crystal & symmetry & theory & volume per atom [Å^3/atom] \\
\hline
rhombohedral ScKH$_2$F$_2$ & No. 160 & vdW-DF-cx & 13.7 \\
Sn5Si7 & Cm & DFT (r2SCAN) & 25.8 \\